Simulation summary

- Ga$_{2}$KCsS$_{4}$ in I422: PET-OMAD-S (machine-learned potential) atomic volume 25.0 Å3/atom
- CaBaLi$_{2}$SbAs in C2/m: DFT (r2SCAN) atomic volume 25.8 Å3/atom
- Cd$_{2}$SeS in P$\bar{4}$m2, (4,4) superlattice: Stillinger-Weber (force field) atomic volume 26.2 Å3/atom
- AlCoLa in C2/m: DFT-PBEsol atomic volume 19.4 Å3/atom